Calculations on a Ga atom (bonded to 5 O; to 4 O without the defect; 1.83 Å from the defect) at an O vacancy with one H 3.9 Å away (charge +1; as H on metal; the missing O was bonded to 3 Ga; the metals nearest to the vacant site are Ga at 1.8 Å, Ga at 2.1 Å, Ga at 2.4 Å, Ga at 2.9 Å and Ga at 3.2 Å) in amorphous oxide of Ga and Zn in the atomic ratio 5:1 with HSE06 on r2SCAN geometries (remark: such values missed their lab check; a learned potential made the glass) yield a ⁷¹Ga C_Q of -11.9 MHz.
Calculations on Pd on C's site in Ta2AlC (space group P63/mmc) with r²SCAN yield an atomic magnetic moment of palladium of 0 μB, a trace of the relaxation volume tensor of 22.4 Å³ and a shortest Pd-Ta interatomic distance of 2.31 Å.
With r2SCAN+rVV10, we obtain for H interstitial inside the layer of free-standing monolayer 1T-HfSe2 (remark: a shallow level, mostly set by the cell's size; depends on the cell's size; the same atoms are lower as another defect; such values missed their lab check) an acceptor level (0/−) above Ev of 0.17 eV, an acceptor level (0/−) below Ec of 0.78 eV and an ε(0/-1) vs. vacuum of -5.73 eV.
With r²SCAN, we obtain for Al on Zn's site next to Li on Zn's site in wurtzite ZnO (space group P63mc) (charge 0, Cs symmetry, local vibrational mode: the 7th highest of 10, in a phonon gap) a fraction of the mode's kinetic energy on an O atom 1.96 Å from the defect's Li (larger fraction of 2 such atoms) of 0.24, a proportion of the vibrational mode's kinetic energy carried by an O neighbour 1.96 Å away from the Li of the defect (lesser share of 2 such neighbours) of 0.22, a fraction of the mode's kinetic energy localized on the defect's Li atom of 0.13 and a mode KE fraction on one nearby Zn of 0.06.
Calculations on P21/c HfO2 co-doped with 3.12% Al and 3.12% Y on the cation sublattice, charge-compensated by vacancies on 1.56% of O sites (stress-free, Hf30AlYO63 SQS supercell, one configuration) with LDA (remark: not checked against measurements) yield a shortest axis of the pseudocubic unit cell of 5.059 Å, a middle pseudocubic lattice parameter of 5.135 Å and a maximum pseudocubic lattice parameter of 5.206 Å.
Calculations on a Si atom (in a molecule with no bond to the surface; bonded to O and 3 C) of intact adsorbed SiMe3(OMe) on Si(100)-(2×1), with one OH and one H on each dimer, and every OH on the same side of the row (coverage 0.85 per nm²) with PBEsol ΔSCF on r2SCAN+rVV10 geometries (remark: not checked against measurements; the surface is metastable, as it has a lower form) yield a core-level Si 2p3/2 binding-energy shift (relative to Si bonded to O and 3 C in gaseous SiMe3(OMe)) of -0.14 eV.
Calculations on thermal ALD of NiAl on Al-terminated NiAl(100) from Ni(dmap)2, then Al(CH3)3, then H2 (doses: 10 Pa for 2 s then 100 Pa for 10 s then 100 Pa for 10 s, with 5 s purges, dmap: 1-dimethylamino-2-propoxide) with a mean-field microkinetic model on rev-vdW-DF2 (worse than guessing on published processes) (remark: this model missed its lab check; growth from the precursor alone may be false; the precursor already loosens a ligand as it lands; the model has no sink for the precursor's carbon, so any that stays limits growth; saturation is unsure, as dense layers rebuild the surface; unlimited, CVD-like growth from an endless supply of gas, off the film's composition) yield a net number of Al atoms deposited per unit area per cycle at 400 °C of 150 atoms/nm² and a net number of Ni atoms deposited per unit area per cycle at 400 °C of 120000 atoms/nm².
With r²SCAN, we obtain for V-doped InGaZnO4 (R3m, 11.1% of Zn sites substituted, 1.4×10²¹ cm⁻³) (crystalline, Ga and Zn in distinct layers, ordered neutral dopants, lattice constants fixed at pristine r2SCAN values, SOC neglected) (remark: the same calculation in HSE06 missed its lab check) a c-axis optical effective mass of the undoped host at the same electron density in the rigid-band approximation of 0.519 m_e and a basal-plane (⊥ c) electron conductivity mass of the pristine host under equivalent rigid-band n-type doping of 0.444 m_e.
With r²SCAN, we obtain for an isolated [110] wire in vacuum, 0.47 nm in diameter, of Al3Ti (space group I4/mmm) (Al3Ti-type (D022), 6 atoms per axial period, composition Al4Ti2) (remark: partly reconstructed from the ideal cut; magnetic here, unlike the bulk, perhaps spuriously; another spin state competes) an electronic DOS per atom at the Fermi energy (smearing applied, Fermi energy in the bandgap) of 0.0041 states/(eV atom).
With r²SCAN, we obtain for a Ga-for-Zr substitution paired with interstitial F in m-ZrO2 (charge -2, on the O site with 3 Zr at 2.05 to 2.16 Å, atom: O with 1 Ga at 1.91 Å, 2 Zr at 2.07 to 2.08 Å and 1 F at 2.38 Å, 1.9 Å from the defect) an O Bader charge q (ground state) of -1.28 e and a defect-induced change in the Bader charge on oxygen of 0.02 e.
Calculations on Na-doped ZnSe (F-43m, 6.9×10²⁰ cm⁻³, 3.12% of Zn sites substituted) (regularly spaced neutral dopants, constrained to the pristine r2SCAN cell, no SO coupling) with LAK on r2SCAN geometries (remark: the same calculation in HSE06 missed its lab check) yield a calculated hole-induced band gap change in the pristine host (jellium model, equal carrier density) of 0.013 eV, an optical band gap widening (undoped host, same hole concentration, jellium background) of 0.282 eV, an optical effective mass for the same hole doping modelled by a uniform neutralising background instead of dopants of 0.721 m_e and a bare plasma energy of the undoped host with the same number of holes in jellium of 1.15 eV.
Calculations on an O vacancy near the interface of amorphous Al2O3 on single-layer MoS2 (1.5 Å deep in amorphous Al2O3 from interface 1, site coordinated to 3 Al, EF = 0 measured from the VBM of 1L MoS2, molecular O2 reference) with HSE06+D3(BJ) (remark: one site in one model; not checked against measurements) yield a defect formation energy in charge state 0 of 6.28 eV.
Calculations on a Hf-for-Nb substitution in NbAl3 (space group I4/mmm) with r²SCAN yield a q_Bader(Hf) of 0.47 e, an atomic magnetic moment of hafnium of 0 μB, a trace of the relaxation volume tensor of 4.8 Å³ and a shortest Hf-Al interatomic distance of 2.74 Å.
Calculations on an N atom (bonded to 2 H and N; accepting an H bond from N, donating an H bond to O) of intact adsorbed N2H4 on monoclinic HfO2(001) after amination, with bridge-bonded NH2 at 3.8 nm⁻² and bridge-bonded OH at 3.8 nm⁻² (coverage 0.95 × 10¹⁴ cm⁻²) with r2SCAN ΔSCF on r2SCAN+rVV10 geometries (remark: its lab check passed, but had no case like this; the surface is metastable, as it has a lower form) yield a N 1s core ionization energy (relative to the vacuum level of the surface with no adsorbate, calibrated using one experimental peak) of 405.01 eV.
With HSE06 on r2SCAN geometries, we obtain for a Zn atom (bonded to 4 O; 3.91 Å from the defect) at an O vacancy (charge 0; the missing O was bonded to 1 In and 2 Zn; nearest metals Zn at 1.9 Å, Zn at 2.0 Å, Ga at 2.7 Å, In at 2.7 Å and Zn at 3.5 Å) in amorphous indium gallium zinc oxide with an atomic ratio of In:Ga:Zn = 1:1:2 (remark: such values missed their lab check; a learned potential made the glass) a ⁶⁷Zn quadrupole coupling C_Q (eQV_zz/h) of 32.8 MHz.
With GGA-PBEsol, we obtain for amorphous Ru72W18N10 (melt-quenched) (remark: a learned potential made the glass) a shortest N–N nearest-neighbor distance of 2.47 Å, a smallest distance between nitrogen and tungsten atoms of 1.95 Å, a smallest distance between nitrogen and ruthenium atoms of 1.92 Å, a shortest W–W nearest-neighbor distance of 2.60 Å, a smallest distance between tungsten and ruthenium atoms of 2.43 Å and a shortest Ru–Ru nearest-neighbor distance of 2.39 Å.